a single Co adatom at a B step (with a triangular microfacet) of Co(0001) by RPBE → d_NN(Co) at the step foot 2.34 Å, Bader charge at the foot of the step 0.03 e, magnitude of the Hirshfeld-partitioned spin moment at the step foot 2.06 μB